Compound; Symmetry; Case; Method; Remark; Result
BiMoSbSe5; R3m; -; r2SCAN+rVV10; -; net magnetic moment μ 0.00 μB per atom
GdCo; I41/amd; double counting: fixed, kelvin: 600; r2SCAN+DMFT at 600 K with a fixed double counting; -; magnetic-ion character at the poorer band edge in DMFT, set to 0 if gapless or if a wide band determines the gap 0.00 %
WO3(N2O4); P-1; -; r2SCAN+rVV10; -; net magnetic moment μ 0.00 μB per atom
Ca2ZrO3; Pm; -; DFT (r2SCAN); -; net magnetic moment μ 0.00 μB per atom
MgZnBe4N4; P2/m; element: Zn; a learned potential, harmonic, on a structure that the potential relaxed and DFT didn't; -; "lowest zone-center optical phonon frequency (MLIP, imaginary shown as negative) 146 cm⁻¹; ML-potential frequency of the top Gamma-point phonon excluding the LO shift 895 cm⁻¹; minimum phonon frequency over cell-doubling q-points with a machine-learned interatomic potential (negative values denote imaginary frequencies) 106 cm⁻¹; largest imaginary phonon frequency from a machine-learning potential (given as negative, 0 if none) 0 cm⁻¹; highest phonon wavenumber calculated with a machine-learning force field 1018 cm⁻¹; first moment of the normalised phonon DOS from a machine-learned potential 541 cm⁻¹"
Pr2B4O8ICl; P1; -; r2SCAN+rVV10; -; bulk modulus 57 GPa
BaCa2MnPHF4; R3m; (0001) surface; DFT (r2SCAN); may be polar; E_surf 1.17 J m⁻²
La3Au5Si2; Cmcm; -; DFT (r2SCAN); -; V/N 23.2 A^3/atom
Ta2MoN5; Pma2; -; DFT (r2SCAN); -; net magnetic moment μ 0.00 μB per atom
Cd5InSb2As3; Cc; (131) surface; r2SCAN+rVV10; -; E_surf 0.59 J m⁻²
ZnCo3S4; Pmn21; -; DFT (r2SCAN); -; ΔE_f -0.60 eV/atom
Ca2Gd2O5; Pbam; -; DFT (r2SCAN); -; V/N 14.6 A^3/atom